Simulation summary

Task: estimate the LDA result for Li2CN2 [I4/mmm].
Answer: enthalpy of formation -0.85 eV per atom

Q: What does r²SCAN give for Ba4C3F [Pm-3m]?
A: The enthalpy of formation is 0.12 eV per atom.

Q: What does PET-OMAD-S (machine-learned potential) give for CdSnTe2 [R-3m]?
A: The enthalpy of formation is -0.29 eV per atom.

Task: estimate the PET-OMat-S (machine-learned potential) result for trigonal MgPd3Ag2 [P-3m1].
Answer: enthalpy of formation -0.33 eV per atom

Task: estimate the r²SCAN result for V2AuC [R-3m].
Answer: enthalpy of formation -0.46 eV per atom

Task: estimate the TM result for tetragonal CeTaSbO [P4/nmm].
Answer: enthalpy of formation -1.73 eV per atom

Q: What does PET-MAD-S 1.6+D3(BJ) (machine-learned potential) give for trigonal CsK2Br3 [P-3m1]?
A: The enthalpy of formation is -2.17 eV per atom.

Task: estimate the r²SCAN result for trigonal ordered Cd0.2Zn0.8Te [P3m1].
Answer: enthalpy of formation -0.55 eV per atom

Q: What does r²SCAN give for trigonal Zn6S5Te [P3m1]?
A: The enthalpy of formation is -0.88 eV per atom.

Q: What does SevenNet-0 (machine-learned potential) give for antiperovskite Ba3SnO [Pm-3m]?
A: The enthalpy of formation is -1.46 eV per atom.

Task: estimate the SCAN+rVV10 result for monoclinic GaB3PAs3 [Cm].
Answer: enthalpy of formation -0.10 eV per atom

Q: What does r2SCAN+rVV10 give for cubic TaV2Ru [F-43m]?
A: The enthalpy of formation is -0.28 eV per atom.

Q: What does GGA-PBEsol give for AuCu2In [P4/mmm]?
A: The enthalpy of formation is -0.07 eV per atom.

Task: estimate the SevenNet-0 (machine-learned potential) result for orthorhombic HfZr2TiN4 [Pmmm].
Answer: enthalpy of formation -1.72 eV per atom

Q: What does GGA-PBEsol give for WAlO4 [C2/m]?
A: The enthalpy of formation is -2.56 eV per atom.

Task: estimate the MS2 result for tetragonal HfRu2Sb [P4/mmm].
Answer: enthalpy of formation -0.52 eV per atom

Task: estimate the PET-OMat-S (machine-learned potential) result for monoclinic ScAgSe2 [P2/m].
Answer: enthalpy of formation -1.08 eV per atom

Task: estimate the LDA result for monoclinic RbAgAlF6 [C2].
Answer: enthalpy of formation -2.82 eV per atom

Q: What does r²SCAN give for InGaAl2Sb4 [P-4m2]?
A: The enthalpy of formation is -0.23 eV per atom.

Task: estimate the HSE06 result for tetragonal Ru2CoPtNi2Al6 [I4mm].
Answer: enthalpy of formation -0.88 eV per atom

Task: estimate the HSE06 result for L12 CrPd3 [Pm-3m] (remark: doubtful).
Answer: enthalpy of formation -0.25 eV per atom

Q: What does r²SCAN give for rhombohedral NaSr2RbCl6 [R3]?
A: The enthalpy of formation is -2.54 eV per atom.

Task: estimate the HSE06 result for tetragonal RbNaGa2Si2 [P4mm] (remark: doubtful: it includes the strain energy of another functional's geometry).
Answer: enthalpy of formation 0.00 eV per atom

Task: estimate the HSE06 result for tetragonal Sc2RuZn2 [I4/mmm] (remark: doubtful: it includes the strain energy of another functional's geometry).
Answer: enthalpy of formation -0.52 eV per atom

Task: estimate the SevenNet-0 (machine-learned potential) result for hexagonal ordered Al0.5In0.5Ni [P63/mmc].
Answer: enthalpy of formation -0.37 eV per atom

Task: estimate the LDA result for monoclinic Cs3In2I5 [C2/m].
Answer: enthalpy of formation -1.39 eV per atom

Task: estimate the r²SCAN result for tetragonal Ru4CoAl5 [P4/mmm].
Answer: enthalpy of formation -0.68 eV per atom

Q: What does rVV10 give for monoclinic Sn3WSSe7 [Pm]?
A: The enthalpy of formation is -0.24 eV per atom.

Task: estimate the MS-PBEl result for monoclinic ScNbS4 [C2/m] (remark: doubtful: it includes the strain energy of another functional's geometry).
Answer: enthalpy of formation -1.15 eV per atom

Q: What does WC give for tetragonal CsIn4Cl5 [I4/m] (remark: doubtful: it includes the strain energy of another functional's geometry)?
A: The enthalpy of formation is -0.98 eV per atom.

Task: estimate the r2SCAN+D3(BJ)-ATM result for monoclinic Sr6Te5Se [C2/m].
Answer: enthalpy of formation -2.11 eV per atom

Q: What does GGA-PBEsol give for CdPO2Cl [P21/m]?
A: The enthalpy of formation is -1.31 eV per atom.